At the HSE06 hybrid DFT level, a Si–Si defect pair (Si_Hf–Si_Hf) in hafnon (HfSiO4) (charge -1, spin 1/2, about C1 symmetry, nucleus: Hf with 8 O at 2.06 to 2.31 Å, 3.19 Å from the atom with the most spin) (remark: this charge is never the stable one; the isotropic part lacks core polarization) shows a smallest-magnitude principal value of the ¹⁷⁷Hf hyperfine tensor of 0.91 MHz, an intermediate-magnitude principal value of the ¹⁷⁷Hf hyperfine tensor of 1.17 MHz and a hafnium-177 hyperfine interaction tensor eigenvalue farthest from zero of 1.52 MHz.
At the r2SCAN+rVV10 level, Si(OEt)4 adsorbed on bare Cu2O(111) (coverage 0.81 per nm², intact) (remark: not checked against measurements) shows a binding energy to the surface (negative if bound) of -2.27 eV.
According to HSEsol, Hf on Al's site next to Mg on Al's site in wurtzite AlN in P63mc (in its lowest form at each charge) (remark: not checked against measurements) has a relaxation volume for q = -1, E_F at the VBM of 13.6 Å^3, a relaxation volume for q = -1, E_F at the CBM of 6.7 Å^3, a dE_f/dε_∥ ((001) biaxial strain, tension positive, charge state -1, E_F = E_VBM) of -437 meV/%, a lowest slope of formation energy vs. tensile strain among defect orientations, uniaxial stress along [100], charge -1, Fermi level at the valence band maximum of -154 meV/% and a strain coefficient of the formation energy (tension positive) for uniaxial loading along [100] with free lateral relaxation, most positive over orientations, charge -1, Fermi level at E_V of -153 meV/%.
At the HISS level, interstitial indium near the interface between amorphous HfO2 and the underlying amorphous In3GaZn2O8 (5.3 Å into the amorphous HfO2 from interface 1, bonded to 6 O at charge +3, bonded to 1 Hf + 4 O at charge +1, Fermi level at the VBM of amorphous In3GaZn2O8, against tetragonal In) (remark: one site in one model; includes a wider rearrangement of the stack; the defect moves or rebonds away from this site; not converged with the cell's size; its depth differs with its charge; a hybrid's energy for a metal is a doubtful reference; not checked against measurements) shows a formation energy (q = +3) of -5.40 eV.
At the transition-state theory on rev-vdW-DF2//r2SCAN+rVV10 level, the etch step (*Si)2(*SiH)SiF + HF(g) + H2O(g) → (*Si)(*SiH)SiF2 + *SiH + H2O(g) (HF breaking the Si-Si back bond, with H2O as the proton's relay; doped with P; P in place of a subsurface Si, two bonds from the site) on H/Si(100)-(2×1) with H-Si-Si-H dimers (in-plane cell area of 1.18 nm²) (remark: r2SCAN+rVV10 missed its lab check on barriers; a state is metallic, and so sensitive to the k-mesh; for very heavy doping, and the dopant's effect is uncertain by about 0.1 eV) shows a base-10 logarithm of the first-order rate constant in s⁻¹ for reaction of the adsorbed reactant at 25 °C of -5.8, a base-10 logarithm of the first-order rate constant in s⁻¹ for reaction of the adsorbed reactant at 250 °C of 1.8 and a base-10 logarithm of the first-order rate constant in s⁻¹ for reaction of the adsorbed reactant at 600 °C of 5.9.
At the transition-state theory on r2SCAN+rVV10 with PBEsol's prefactor level, a single Zr adatom on Ti(0001) (remark: this method missed its lab check on barriers; only a scale, as the barrier is under 3 kT) shows a jump rate per path along the easiest diffusion direction at 400 °C of 6.6e+10 s⁻¹.
According to r2SCAN meta-GGA, a Zn atom (bonded to 4 O; 3.44 Å from the defect) at interstitial H (charge -1; as H on metal; nearest metals Zn at 1.7 Å, Zn at 1.7 Å, Ga at 2.6 Å, Ga at 3.0 Å and Zn at 3.4 Å) in amorphous oxide of Ga and Zn in the atomic ratio 1:1 (remark: not checked against measurements; a learned potential made the glass; the structure isn't a minimum in HSE06; usually not the lowest form at this charge; without the cell's charged background, about 0.2 eV higher per unit of positive charge; with the core hole its sign may differ) has an initial-state ΔBE(Zn 1s) vs. the Zn mean in the defect-free film of -0.08 eV and a Zn 1s binding energy shift in the initial-state approximation, relative to the same atom without the defect of 0.03 eV.
According to r2SCAN on HSE06 geometries, a vacancy–Zn defect pair (V_As–Zn_Ga) in zinc blende GaAs (charge +1, spin 1/2, about Cs symmetry, nucleus: As with 4 Ga at 2.45 to 2.47 Å, 2.46 Å from the atom with the most spin, mean of 2 alike) (remark: this charge is never the stable one) has a ⁷⁵As nuclear quadrupole coupling constant of 28.9 MHz and an integrated spin magnetization in the atom's Voronoi volume of 0.038 electrons.
At the r2SCAN ΔSCF level, Sr on La's site next to Zr on La's site in hexagonal La2O3 in P-3m1 (charge 0, atom: Zr with 5 O at 2.04 to 2.20 Å, part of the defect) (remark: such values missed their lab check, which had only other elements) shows a ΔE_B(Zr 3d) relative to Zr_La (q = +1) of -0.24 eV, an initial-state Zr 3d binding-energy shift with respect to the Zr_La defect with charge +1 of -0.31 eV and a core-hole screening contribution to the Zr 3d binding-energy shift with respect to substitutional Zr_La with charge +1 of 0.07 eV.
At the r2SCAN+rVV10//rev-vdW-DF2 level, the transfer of one fluorine atom from IrF6* to the surface, leaving IrF5*, on Al/Ir-terminated IrAl(110) with Ir preadsorbed at an areal density of 15.6 nm⁻² (A = 1.02 nm²) (remark: the same calculation in rev-vdW-DF2 missed its lab check on clean surfaces' barriers; DFT didn't follow the whole path) shows an E_a from the adsorbed reactant of 0.39 eV, a transition-state energy relative to the gas-phase reactant of -2.42 eV and an E_TS(covered) − E_TS(clean), both relative to the gas phase of 2.09 eV.
According to DFT (PBEsol), a random distribution of F on the N sublattice of HfN in Fm-3m (N-site fraction 6%, overall site fraction 2.9/100) has a smallest nearest-neighbour separation between fluorine atoms of 2.17 Å, a closest F···N contact of 2.37 Å, a closest F···Hf contact of 2.02 Å, a smallest nearest-neighbour separation between nitrogen atoms of 3.06 Å, a closest N···Hf contact of 2.07 Å and a smallest nearest-neighbour separation between hafnium atoms of 2.92 Å.
At the transition-state theory on r2SCAN+rVV10 level, a lone Cr ad-atom on Pt(100) (remark: this method missed its lab check on barriers; the prefactor is assumed, and may be tenfold off) shows an adatom-surface atom exchange rate per path at 25 °C of 210 s⁻¹, an adatom-surface atom exchange rate per path at 100 °C of 24000 s⁻¹, an adatom-surface atom exchange rate per path at 250 °C of 5.5e+06 s⁻¹ and an adatom-surface atom exchange rate per path at 400 °C of 1.1e+08 s⁻¹.
At the rev-vdW-DF2 level, the reaction H2O2* → OOH* + H* on Ir(111) precovered with 7.8 CO per nm² (1.03 nm² cell) (remark: not checked against measurements; the layer rearranges into a higher form than its reference, and a lower one may exist; an adsorbed state may be short-lived) shows a reaction energy for separately adsorbed reactants and products of 0.11 eV.
At the r2SCAN on HSE06 geometries level, a Sc–Fe defect pair (Sc_Ga–Fe_Ga) in wurtzite GaN in P63mc (charge +1, spin 2, about C1 symmetry, nucleus: Ga with 4 N at 1.92 to 1.98 Å, 3.23 Å from the atom with the most spin) shows a ⁶⁹Ga quadrupolar coupling constant C_Q of 17.2 MHz and an integrated spin magnetization in the atom's Voronoi volume of 0.015 electrons.
At the r2SCAN-D4//ωB97X-D3(BJ) level, the gas-phase dissociative electron attachment e⁻ + S(NEt2)2 → S(NEt2)⁻ + NEt2 (remark: not checked against measurements) shows a reaction threshold energy from thermochemistry at 0 K of 0.54 eV.
According to LAK on r2SCAN geometries, an In atom (bonded to 5 O; 3.45 Å from the defect) at interstitial H (charge -1; as H on metal; nearest metals Zn at 1.7 Å, In at 2.2 Å, In at 2.4 Å, Zn at 3.1 Å and In at 3.1 Å) in amorphous oxide of In and Zn in the atomic ratio 5:1 (remark: such values missed their lab check, which had only other elements; a learned potential made the glass; usually not the lowest form at this charge; includes a lasting rearrangement of the glass) has a nuclear quadrupole interaction constant C_Q(¹¹⁵In) of 187 MHz.
At the r2SCAN+rVV10 level, a slab model of the tetragonal ZrO2 (101) surface (P42/nmc, free-standing, 6 cation layers) (orientation given for a 3.6 × 3.6 × 5.2 Å bulk cell, uncapped, gallium doping in the second cation plane, 2 Ga in place of Zr with 1 oxygen vacancy per 45 Å² cell) (remark: not checked against measurements; the k-mesh can miss a band edge) shows an ionization energy of the surface near the dopants of 6.94 eV, an ionisation potential of the surface furthest from the dopants of 7.15 eV, an electron affinity of the surface near the dopants of 2.78 eV, an electron affinity χ on the far side of the film of 2.98 eV and a calculated E_g (counting any surface states) of 4.2 eV.
According to binary-encounter-Bethe (BEB) theory on G0W0 levels//ωB97X-D3(BJ), gaseous InOCl (name: chlorooxoindium) (remark: not checked against measurements) has an E(σ_max) for electron-impact ionization of 80 eV.
At the harmonic transition-state theory on RPBE//rev-vdW-DF2 level, the reaction Rh(C2H4)2(acac)* → Rh(CH3C(O)CHC(CH2)O)(C2H4)2* + H* on Rh(111) precovered with 5.1 C2H5 per nm² (1.57 nm² cell, acac: acetylacetonate) (remark: the barrier may be too high, as the path starts above the reactants' lowest state; may be too fast, as any rise to the separated fragments isn't counted) shows a log10 of the unblocked reaction probability per gas-surface encounter at 300 °C (no blocking by the layer) of -30.1.
At the r2SCAN meta-GGA level, NbN in Fm-3m (under uniaxial strain perpendicular to (110), in-plane lattice parameters fixed) (remark: in r2SCAN the structure is unstable, or nearly so, even before it's strained) shows a Nb-N bond length (most elongated bond of this type) under a tensile strain of 15% of 2.377 Å, a Nb-N bond length (most elongated bond of this type) under a tensile strain of 18% of 2.412 Å, a Nb-N bond length (most elongated bond of this type) under a tensile strain of 21% of 2.448 Å, a Nb-N bond length (most elongated bond of this type) under a tensile strain of 24% of 2.484 Å, a Nb-N bond length (most elongated bond of this type) under a tensile strain of 27% of 2.521 Å and a Nb-N bond length (most elongated bond of this type) under a tensile strain of 30% of 2.558 Å.
At the detailed balance with unit sticking on r2SCAN+rVV10//rev-vdW-DF2 level, Al(iPr-amd)I2 adsorbed on Al/Cu-terminated θ-CuAl2(101) (iPr-amd: N,N'-diisopropylacetamidinate) (remark: the same calculation in rev-vdW-DF2 missed its lab check on binding energies; some starts fell apart, so it may be short-lived) shows a log10 of the desorption rate constant in s⁻¹ at 200 °C of 4.7, a log10 of the desorption rate constant in s⁻¹ at 300 °C of 7.4 and a log10 of the desorption rate constant in s⁻¹ at 400 °C of 9.2.
At the r2SCAN meta-GGA level, a Zn atom (bonded to 4 O; 3.95 Å from the defect) at an O vacancy (charge 0; the missing O was bonded to 3 Ga; nearest metals Ga at 1.4 Å, Ga at 1.7 Å, Ga at 2.4 Å, Zn at 3.4 Å and Zn at 3.7 Å) in amorphous oxide of Ga and Zn in the atomic ratio 1:2 (remark: such values missed their lab check; a learned potential made the glass; includes a lasting rearrangement of the glass) shows a ⁶⁷Zn NQCC (C_Q) of 31.3 MHz and an asymmetry η_Q of the quadrupole coupling tensor of 0.24.
According to r2SCAN meta-GGA, an O atom (bonded to 2 In and 1 Zn; to 2 In and 2 Zn without the defect; 3.80 Å from the defect) at interstitial H (charge +1; as a hydroxyl; nearest metals Zn at 2.5 Å, Zn at 2.6 Å, In at 2.8 Å, In at 2.8 Å and In at 3.2 Å) in amorphous 2:1:2 indium-gallium-zinc oxide (remark: not checked against measurements; a learned potential made the glass; includes a lasting rearrangement of the glass; without the cell's charged background, about 0.2 eV higher per unit of positive charge; with the core hole its sign may differ) has an initial-state ΔBE(O 1s) vs. the O mean in the defect-free film of -0.04 eV and an O 1s binding energy shift in the initial-state approximation, relative to the same atom without the defect of -0.38 eV.
At the r2SCAN meta-GGA level, a Si–Nb defect pair (Si_Hf–Nb_Hf) in monoclinic HfO2 in P21/c (charge -1, C1 symmetry, atom: the defect's Si, with 5 O as neighbours) shows a highest local vibrational mode (LVM) frequency with only this atom allowed to move of 543 1/cm, a second-highest vibrational wavenumber from the single-atom partial Hessian (all other atoms frozen) of 500 1/cm and a lowest vibrational wavenumber from the single-atom partial Hessian (all other atoms frozen) of 431 1/cm.